First-principles data

Calculations on MoCl₅* → MoCl₄* + Cl* on Mo(321) precovered with 7.2 CH₃/nm² (surface cell area 1.11 nm²) with harmonic transition-state theory on RPBE//rev-vdW-DF2 (remark: the layer rearranges into a higher form than its reference, and a lower one may exist; the search may have missed a lower arrangement of the layer; may be too fast, as any rise to the separated fragments isn't counted) yield a log10(sr) at 300 °C, with sr the reactive sticking coefficient without blocking by the layer of -16.4. With harmonic transition-state theory on RPBE//rev-vdW-DF2, we obtain for the reaction Ir(Me-amd)(CO)2* → Ir(CH3NC(CH3)NCH2)(CO)2* + H* on Ir(111) precovered with 11.2 Al per nm² (1.61 nm² cell, Me-amd: N,N'-dimethylacetamidinate) (remark: the barrier may be far too high, as the path may not begin at the reactant's lowest pose; the search may have missed a lower arrangement of the layer; only an estimate, as no saddle converged; may be too fast, as any rise to the separated fragments isn't counted) a log10 γ at 300 °C, γ = reaction probability per gas-surface collision of -2.1. Calculations on NH₃* → NH₂* + H* on Ru(0001) precovered with 1.3 cod nm⁻² (1.59 nm² cell, cod: 1,5-cyclooctadiene) with harmonic transition-state theory on r2SCAN+rVV10//rev-vdW-DF2 (remark: the same calculation in rev-vdW-DF2 missed its lab check on clean surfaces' barriers; any barrier to entering the layer is left out) yield a log10(sr) at 300 °C, with sr the reactive sticking coefficient without blocking by the layer of -3.4.